Simulation summary

Calculations on a twofold-coordinated O with a dangling bond (bonded to two Hf) near the a-HfO2/monolayer-WSe2 interface (1.5 Å deep in a-HfO2, measured from interface 1) with HSE06+D3(BJ) (remark: one site in one model; shallow levels aren't counted; a metastable neutral radical may be missing) yield a stable charge across the gap of monolayer WSe2 of -1 e.